Computed values

Sn3As2Te6 (P-3) by r²SCAN+rVV10 → bare plasma frequency ωpl 0.90 eV, square root of the mean-square Fermi velocity 3.58 ×10⁵ m/s, ρ0λ product 269 ×10⁻¹⁶ Ω m², minimum plasma frequency 0.85 eV, maximum Drude plasma frequency 0.92 eV, resistivity × MFP along the best axis 258 ×10⁻¹⁶ Ω m²